First-principles data

When 8H-SiC is calculated with DFT-r2SCAN, the cell length a is 3.078 Å and the c lattice constant is 20.13 Å. In the lab, it shows a = 3.078, c = 20.108 Å (8H).
When Al5GaP3As3 in P3m1, #156 is calculated with PBEsol+D3(BJ) (remark: doubtful: it includes the strain energy of another functional's geometry), the formation energy from the elements is -0.4 eV/atom.
We ran DFT-r2SCAN on the (100) surface of InAl2P3 in Imm2 (4.0 Å film) and found that its VBM depth below vacuum is 6.1 eV.
When Sr2MnSnO6 in P-3m1 is calculated with SevenNet-l3i5 (machine-learned potential), the atomic volume is 15 Å3/atom.
When the (010) surface of LiInSe2 in Pna21 (12.8 Å film) is calculated with DFT-PBE, the E_surf is 0.3 J m⁻².
When the (100) surface of In3PAsSb in Imm2 (10.9 Å film) is calculated with PET-OMAD-S (machine-learned potential), the E_surf is 0.5 J m⁻².
We ran PBE0@PBE on the (0001) facet of K3P in P6_3/mmc, #194 (thickness t = 19.4 Å) and found that its theoretical minimum direct energy gap is 1.762 eV.
We ran DFT (LDA) on Si4GeSn3 in Cm and found that its N(E) within ~0.4 eV of E_F is 0.067 states/eV per atom.
When the (100) facet of ordered Hf0.5Zr0.5O2 in Pmmn, #59 (thickness t = 3.6 Å) is calculated with HSE06@PBE, the VBM depth below vacuum is 7.3 eV.
We ran DFT-PBEsol on Na substituting for Sr in Sr2HfRuO6 in I4/m (1 in 6) and found that its cell length a is 5.601 Å, its c lattice constant is 8.025 Å, its average bond length at the dopant site (12 nearest neighbors) is 2.840 Å and its relative change in volume per atom is -0.802 %.
When SnPbBr6 in R3, #146 is calculated with PBE+D3(BJ), the cell length a is 7.204 Å, the c lattice constant is 18.17 Å, the calculated density is 4.912 g/cm^3, the nearest-neighbor distance averaged over all atoms is 2.694 Å and the mean interlayer d-spacing is 6.056 Å.
We ran DFT (LDA) on the (010) surface of TaNbCN in Cm (9.0 Å film) and found that its theoretical VBM–CBM gap is 0.0 eV.
We ran SevenNet-l3i5+D3(BJ) (machine-learned potential) on neutral Li in an interstitial position in ordered Mg0.5Zn0.5O in Cmmm, #65 (32-atom cell, chemical potentials of the pure elements) and found that its ΔE_f is -0.5 eV.
When ordered CdS0.25Se0.75 in P3m1, #156 is calculated with mBJ, the theoretical largest eigenvalue gap in the neighborhood of the Fermi level is 2.023 eV and the theoretical HOMO-LUMO gap is 2.023 eV.
When SnPtS4 in C2/m is calculated with DFT (LDA), the theoretical VBM–CBM gap is 0.5 eV.
We ran MACE-MPA-0 (machine-learned potential) on AgTl3 in Fm-3m, #225 (remark: doubtful: the cell and its end members may not have kept one structure) and found that its ΔH_mix from the Im-3m end members Tl and Ag is 106.0 meV per atom.